First-principles data

monoclinic AuCu₂Sn₃ (space group Cm) by PET-OMat-S (machine-learned potential) -> shear modulus (Hill average) 25.83 GPa, Young's modulus (Hill average) 69.22 GPa, Poisson's ratio (Hill average) 0.340
RuNiSi4 (space group P4/mmm) by PET-OMat-S (machine-learned potential) -> shear modulus (Hill average) 45.38 GPa, Young's modulus (Hill average) 123.8 GPa, elastic constant C11 218.3 GPa, elastic constant C12 100.9 GPa, elastic constant C13 131.8 GPa, elastic constant C33 207.3 GPa
tetragonal In₄GaPAs₄ (space group I-4m2) by PBEsol (remark: doubtful) -> shear modulus (Hill average) 28.59 GPa, Young's modulus (Hill average) 73.99 GPa, elastic constant C11 102.0 GPa, elastic constant C12 30.02 GPa, elastic constant C13 46.79 GPa, elastic constant C33 86.99 GPa
Cs6OBrCl3 (space group R-3c) by PBEsol -> shear modulus (Hill average) 6.35 GPa, Young's modulus (Hill average) 16.16 GPa, elastic constant C11 19.61 GPa, elastic constant C12 7.77 GPa, elastic constant C13 6.59 GPa, elastic constant C33 25.46 GPa
zinc-blende AlP (space group F-43m) by PBE -> shear modulus (Hill average) 47.17 GPa, Young's modulus (Hill average) 118.9 GPa, elastic constant C11 125.8 GPa, elastic constant C12 61.34 GPa, elastic constant C44 60.88 GPa, Poisson's ratio (Hill average) 0.261
tetragonal HfZrGe₂O₈ (space group I-4m2) by MACE-MPA-0+D3(BJ) (machine-learned potential) -> shear modulus (Hill average) 78.85 GPa, Young's modulus (Hill average) 209.6 GPa, elastic constant C11 352.3 GPa, elastic constant C12 80.69 GPa, elastic constant C13 142.3 GPa, elastic constant C33 426.6 GPa
monoclinic Bi₄SeS₃I₄ (space group Pm) by PET-MAD-S 1.6 (machine-learned potential) -> shear modulus (Hill average) 7.40 GPa, Young's modulus (Hill average) 19.01 GPa, highest zone-centre vibration of the computed cell 294.2 cm⁻¹, Poisson's ratio (Hill average) 0.285, longitudinal speed of sound in a polycrystal 1.969 km/s, transverse speed of sound in a polycrystal 1.080 km/s
monoclinic Bi₄Sb₃AsSe₆Te₆ (space group Pm) by PET-OMat-S+D3(BJ) (machine-learned potential) -> shear modulus (Hill average) 18.35 GPa, Young's modulus (Hill average) 46.89 GPa, highest zone-centre vibration of the computed cell 195.0 cm⁻¹, energy of mixing from Bi2Sb2Se3Te3 and Bi2As2Se3Te3 in the Cm structure 2.001 meV/atom
rhombohedral Sn₄SiGe₅ (space group R3m) by PET-MAD-S 1.6 (machine-learned potential) -> shear modulus (Hill average) 25.69 GPa, Young's modulus (Hill average) 66.25 GPa, elastic constant C11 86.61 GPa, elastic constant C12 34.92 GPa, elastic constant C13 31.86 GPa, elastic constant C33 101.7 GPa
trigonal CaMgTe₂ (space group P3m1) by PET-OMAD-S (machine-learned potential) -> shear modulus (Hill average) 4.81 GPa, Young's modulus (Hill average) 13.60 GPa, elastic constant C11 32.40 GPa, elastic constant C12 21.62 GPa, elastic constant C13 23.05 GPa, elastic constant C33 42.57 GPa
rhombohedral In₂AlGaO₆ (space group R3) by PBE -> shear modulus (Hill average) 76.63 GPa, Young's modulus (Hill average) 201.0 GPa, highest zone-centre vibration of the computed cell 625.9 cm⁻¹, energy of mixing from InAlO3 and InGaO3 in the R32 structure -1.175 meV/atom, Poisson's ratio (Hill average) 0.312, longitudinal speed of sound in a polycrystal 6.707 km/s
orthorhombic HfTiO₄ (space group Pmc2₁) by MACE-MPA-0+D3(BJ) (machine-learned potential) -> shear modulus (Hill average) 25.89 GPa, Young's modulus (Hill average) 70.79 GPa
Nb4TaC2N3 (space group Pm) by PET-MAD-S 1.6 (machine-learned potential) -> shear modulus (Hill average) 180.7 GPa, Young's modulus (Hill average) 440.7 GPa, highest zone-centre vibration of the computed cell 616.8 cm⁻¹, energy of mixing from Nb4TaN5 and Nb4TaC5 in the Amm2 structure -70.18 meV/atom
ScGaIn2O6 (space group R3) by LDA -> shear modulus (Hill average) 75.60 GPa, Young's modulus (Hill average) 200.9 GPa, elastic constant C11 329.2 GPa, elastic constant C12 171.7 GPa, elastic constant C13 131.1 GPa, elastic constant C33 257.4 GPa
Sb4Se5S (space group Pmn21) by SevenNet-0+D3(BJ) (machine-learned potential) -> shear modulus (Hill average) 12.41 GPa, Young's modulus (Hill average) 32.57 GPa, highest zone-centre vibration of the computed cell 258.6 cm⁻¹, energy of mixing from Sb2Se3 and Sb2S3 in the Pnma structure 3.349 meV/atom, Poisson's ratio (Hill average) 0.312
rhombohedral TiTaRu₄Al₂ (space group R-3m) by PET-OMAD-S (machine-learned potential) -> shear modulus (Hill average) 113.9 GPa, Young's modulus (Hill average) 291.0 GPa, elastic constant C11 368.6 GPa, elastic constant C12 141.3 GPa, elastic constant C13 144.8 GPa, elastic constant C33 364.8 GPa
monoclinic Cu₃In₂AlO₆ (space group C2/m) by MACE-MPA-0+D3(BJ) (machine-learned potential) -> shear modulus (Hill average) 44.16 GPa, Young's modulus (Hill average) 119.6 GPa, Poisson's ratio (Hill average) 0.354, longitudinal speed of sound in a polycrystal 5.731 km/s, transverse speed of sound in a polycrystal 2.726 km/s, elastic Debye temperature 391.8 K
orthorhombic SnGe₄ (space group Imm2) by GFN1-xTB (tight binding) -> shear modulus (Hill average) 30.88 GPa, Young's modulus (Hill average) 80.60 GPa, Poisson's ratio (Hill average) 0.305, Vickers hardness (empirical estimate) 4.662 GPa
monoclinic Sc₂GaAlO₆ (space group Cm) by MACE-MPA-0 (machine-learned potential) -> shear modulus (Hill average) 59.29 GPa, Young's modulus (Hill average) 156.7 GPa, Poisson's ratio (Hill average) 0.322
trigonal MnZnSe₂ (space group P-3m1) by MACE-MPA-0 (machine-learned potential) -> shear modulus (Hill average) 15.21 GPa, Young's modulus (Hill average) 42.36 GPa, elastic constant C11 94.54 GPa, elastic constant C12 57.45 GPa, elastic constant C13 45.02 GPa, elastic constant C33 109.0 GPa
monoclinic CoIrPt₄Ni₂Si₈ (space group Cm) by PET-OMat-S (machine-learned potential) -> shear modulus (Hill average) 77.75 GPa, Young's modulus (Hill average) 204.0 GPa, highest zone-centre vibration of the computed cell 454.7 cm⁻¹, energy of mixing from IrPt2NiSi4 and CoPt2NiSi4 in the Pm structure -0.068 meV/atom
In4Se3S (space group P21) by PET-MAD-S 1.6 (machine-learned potential) (remark: doubtful: it relaxed to a cell whose proportions differ from the given one's by over 8%) -> shear modulus (Hill average) 19.57 GPa, Young's modulus (Hill average) 48.16 GPa, highest zone-centre vibration of the computed cell 298.5 cm⁻¹, energy of mixing from InS and InSe in the Pnnm structure 4.093 meV/atom, Poisson's ratio (Hill average) 0.231, longitudinal speed of sound in a polycrystal 3.149 km/s
orthorhombic WMoGeSi₃ (space group Amm2) by PET-OMat-S (machine-learned potential) -> shear modulus (Hill average) 147.7 GPa, Young's modulus (Hill average) 354.0 GPa, Poisson's ratio (Hill average) 0.199, longitudinal speed of sound in a polycrystal 6.755 km/s, transverse speed of sound in a polycrystal 4.142 km/s, elastic Debye temperature 564.2 K
Hf2SnSiO8 (space group P-1) by SevenNet-l3i5 (machine-learned potential) -> shear modulus (Hill average) 103.2 GPa, Young's modulus (Hill average) 265.5 GPa, highest zone-centre vibration of the computed cell 787.0 cm⁻¹, energy of mixing from HfSiO4 and HfSnO4 in the P21/c structure 25.89 meV/atom, Poisson's ratio (Hill average) 0.286, longitudinal speed of sound in a polycrystal 6.697 km/s